Zn3Sn3P4 [P-1] was studied in r2SCAN+rVV10, where its crystal density equals 4.75 g/cm^3, its decomposition energy ΔE$_d$ (compound minus competing phases) equals 46 meV/atom and its atomisation energy per atom equals 3.14 eV/atom.
Within r2SCAN+rVV10, Bi$_2$Se$_3$ [#167] is found to have a net magnetic moment μ of 0.00 μ_B/atom.